DFT results

r²SCAN ΔSCF predicts that Li on Zn's site next to interstitial H in zinc-blende ZnSe [F-43m] (charge 0, atom: Se with 1 H at 1.47 Å and 3 Zn at 2.52 Å, 1.5 Å from the defect) (remark: such values missed their lab check, which had only other elements) has a Se 3d core-level shift relative to the perfect crystal of 1.10 eV, an initial-state contribution to the Se 3d core-level shift relative to the perfect crystal of 0.85 eV and a core-hole screening component of the selenium 3d XPS chemical shift vs. the defect-free crystal of 0.25 eV.